Computed values

MACE-MPA-0 (machine-learned potential) gives MgInZr8Ag2 [I4/mmm] a cell volume per atom of 22.0 Å3/atom.
r2SCAN+D3(BJ) predicts that GaSbO4 [F-43m] has an electron band mass of 0.33 m₀.